Calculated properties

With GGA-PBEsol, we obtain for Au on the Ru site in Nb6RuIn [Pm-3, cubic] (1 out of 4) a density of states within about 0.4 eV of the Fermi energy of 0.903 states/eV per atom.